DFT results

- tetragonal PdCu₂Zn (P4/mmm, No. 123): r²SCAN average Pd Bader charge -0.49 e, average Cu Bader charge 0.05 e, average Zn Bader charge 0.39 e